zinc(II) oxide [R3m, rhombohedral] (-3% biaxial strain in the (10-10) plane) was studied in DFT (PBEsol), where its electron effective mass equals 0.13 electron masses. As measured, unstrained ZnO (P63mc) has an electron mass of 0.27 m_e (mean value). Within r2SCAN meta-GGA, the Mg-Sc-Ni compound Mg<sub>4</sub>Sc<sub>5</sub>Ni [P4/mmm, tetragonal] (+2% uniaxial strain along [001], other dimensions held) is found to have a density of states within about 0.2 eV of the Fermi level of 0.858 states/eV per atom, an energy relative to the unstrained cell of 1.911 meV/atom and a uniaxial stress, positive in tension of 1.375 GPa. the Fe-Rh-Ni compound FeRhNi<sub>4</sub> [Amm2, orthorhombic] (+2% biaxial strain in the (001) plane) was studied in PET-OMat-S (machine-learned potential), where its energy relative to the unstrained cell equals 9.089 meV/atom and its mean in-plane stress, positive in tension equals 6.097 GPa. FeCN2 [P-6m2] was studied in DFT-LDA, where its density of states within about 0.4 eV of the Fermi level equals 0.524 states/eV per atom and its largest spin moment on one atom equals 3.206 μB. Within HSE06 hybrid DFT, InGeSb [R3m, rhombohedral] (remark: without LO-TO splitting) is found to have a highest zone-center phonon of 193 cm⁻¹. Within r²SCAN+SOC, Hf6Co4Cu5Au [Amm2] is found to have a density of states within about 0.4 eV of the Fermi level of 0.672 states/eV per atom. Zr<sub>3</sub>Pt<sub>2</sub>Si<sub>4</sub> (zirconium platinum silicide) [C2/m, monoclinic] was studied in r2SCAN meta-GGA, where its volume equals 17 Å³ per atom. Within HSE06 hybrid DFT, La<sub>4</sub>Bi<sub>3</sub>Te (lanthanum bismuth telluride) [P2/c, monoclinic] is found to have a density of states within about 0.4 eV of the Fermi level of 0.274 states/eV per atom. Within SG4, Ag<sub>3</sub>PSe<sub>4</sub> [P-43m, cubic] is found to have a calculated band gap of 0.0 eV. the Nb-Au compound NbAu [P4/mmm, tetragonal] was studied in r²SCAN+rVV10, where its calculated band gap equals 0.0 eV. Within DFT (PBEsol), K4NaLiB2P4 [Cm] is found to have a formation energy of -0.4 eV per atom. Within MACE-MPA-0 (machine-learned potential), the Ta-V-Co compound Ta<sub>2</sub>VCo<sub>3</sub> [P6<sub>3</sub>/mmc, hexagonal] is found to have a formation energy of -0.3 eV per atom. Within r2SCAN meta-GGA, IrSi [P21/c] (-1.2% biaxial strain in the (001) plane) is found to have a density of states within about 0.2 eV of the Fermi level of 0.102 states/eV per atom, an energy relative to the unstrained cell of 5.016 meV/atom and a mean in-plane stress, positive in tension of -4.881 GPa. Within r2SCAN meta-GGA, Pb<sub>8</sub>S<sub>5</sub>SeTe<sub>2</sub> [P2/m, monoclinic] is found to have a formation energy of -0.6 eV per atom. Within DFT (PBEsol), Au2GaSe3 [Cc] is found to have a volume of 24 Å³ per atom. SrPbMo<sub>2</sub>O<sub>8</sub> (strontium lead molybdenum oxide) [I-4, tetragonal] was studied in r2SCAN meta-GGA, where its volume equals 15 Å³ per atom.